Computed values

PBEsol on HSE06 geometries predicts that the N-H pair (N_{O}–H_{i}) in monoclinic ZrO2 (charge -1, spin 1/2, on the O site with 3 Zr at a mean 2.09 Å, about C1 symmetry, nucleus: Zr with 7 O at 2.03 to 2.30 Å, 3.97 Å from the atom with the most spin) (remark: this charge is never the stable one) has a ∫(ρ↑ − ρ↓) dV over the atom's Voronoi cell of 0.034 electrons.
ωB97X-D3(BJ) gives gaseous VO(NH2)2⁻ (triplet, anion of: diamidooxovanadium) a V–O distance of 1.631 Å, a length of the shortest bond between central V and ligand N of 1.978 Å, a maximum V–N distance (central atom to ligand) of 1.986 Å, a bond angle ∠(N–V–N) of 113 degrees, a smallest angle subtended at vanadium by its nitrogen and oxygen neighbours of 123 degrees and a maximum N–V–O valence angle of 124 degrees.
rev-vdW-DF2 gives the elementary step CHC(O)CHCO* + * → CC(O)CHCO* + H* on Ru(10-11) (remark: not checked against measurements) a reaction energy relative to isolated adsorbed species, without coadsorbate interactions of -0.40 eV.
LC-ωPBE-D3(BJ)/SMD//B3LYP-D4 gives the aqueous reaction HCl + GeCl(OH)2(OGeH3) → GeH3(OH) + GeCl2(OH)2 (undissociated molecules at 1 mol/L in pure water, no explicit solvent) (remark: checked against only a few measurements) a Gibbs free energy of reaction at 25 °C of -22.9 kJ/mol.
rev-vdW-DF2 gives the surface reaction CHOH_ads → CH_ads + OH_ads on TaSi2(10-12), Si termination (remark: this method missed its lab check; the surface itself rearranges) an activation energy from the adsorbed reactant of 0.45 eV.
harmonic transition-state theory on r2SCAN+rVV10//rev-vdW-DF2 gives the elementary step BHF2* + * → BF2* + H* on Mo(321) (remark: the same calculation in rev-vdW-DF2 missed its lab check on barriers) a log10(kf/s⁻¹) at 200 °C of 12.5, a log10(kf/s⁻¹) at 300 °C of 12.7, a log10(kf/s⁻¹) at 400 °C of 12.9, a log10 of the reverse rate constant in s⁻¹ at 300 °C, per site at unit coverages of 9.5 and a log10 of the probability of reaction per surface impingement from the gas at 300 °C of 0.0.
scalar-relativistic r2SCAN gives a pair of neutral Kr and Rh atoms in vacuum (unrestricted formalism, lowest electronic state obtained) a net number of unpaired electrons at 0.3 Å of 1, a net number of unpaired electrons at 0.4 Å of 1, a net number of unpaired electrons at 0.45 Å of 1, a net number of unpaired electrons at 0.5 Å of 1, a net number of unpaired electrons at 0.6 Å of 1 and a net number of unpaired electrons at 0.7 Å of 1.
scalar-relativistic ωB97M-V predicts that an isolated pair of neutral Mo and Xe atoms (lowest electronic state found, relative to the separate atoms) (remark: not checked against measurements) has an interaction energy at a separation of 2.4 Å of 1.673 eV, an interaction energy at a separation of 2.6 Å of 0.814 eV, an interaction energy at a separation of 2.8 Å of 0.406 eV, an interaction energy at a separation of 3 Å of 0.211 eV, an interaction energy at a separation of 3.25 Å of 0.100 eV and an interaction energy at a separation of 3.5 Å of 0.053 eV.
r2SCAN on r2SCAN+rVV10 geometries gives a C atom (in a molecule with no bond to the surface; bonded to 2 H, N and C; one of 2 alike) of intact adsorbed trimethyl(pyrrolidino)silane on low-cristobalite SiO2 (101) facet terminated by single silanols at 4.9/nm² (0.61 nm⁻² coverage) a net Bader charge of the carbon atom in the ground state of 0.29 e, a Bader charge on C in the core-hole state, including the charge of the hole of -0.77 e and a Bader electrons gained by the adsorbate upon core-hole creation (overestimates the charge transfer) of 0.06.
rev-vdW-DF2//r2SCAN+rVV10 predicts that the reaction [C4H11O3Si]* + Mo(CO)6 → [C4H11O3Si]Mo(CO)5* + CO at a full inhibitor layer of butyltrihydroxysilane (bound by Si(nBu)(OH)3 + NH2* → SiC4H11O3* + NH3; 3.4 per nm²) on amorphous Si3N4 with 4.3 NH2 and 4.3 NH per nm² (1.16 nm² cell) (remark: not checked against measurements; its edge-sharing tetrahedra may be unusually reactive; one patch of a glass that a learned potential made; the separated products may be too high; the slab has a lower form) has a reaction energy including product desorption, relative to the separated reactants of 1.40 eV.
optB88-vdW//rev-vdW-DF2 gives cleavage of hydrogen from surface-bound SiH4, with SiH3 and H both staying adsorbed, on Mo3Si(110) terminated by silicon (remark: not checked against measurements) a reaction energy relative to isolated adsorbed species, without coadsorbate interactions of 0.25 eV.
harmonic transition-state theory on optB88-vdW//rev-vdW-DF2 predicts that CH2NH* → CH2* + NH* over the Si-terminated (011) facet of IrSi (b < a < c) (remark: the same calculation in rev-vdW-DF2 missed its lab check on barriers) has a log10(kf/s⁻¹) at 200 °C of -3.6, a log10(kf/s⁻¹) at 300 °C of -0.5, a log10(kf/s⁻¹) at 400 °C of 1.7, a log10 of the reverse rate constant in s⁻¹ at 300 °C, per site at unit coverages of 4.2 and a log10 of the probability of reaction per surface impingement from the gas at 300 °C of -4.9.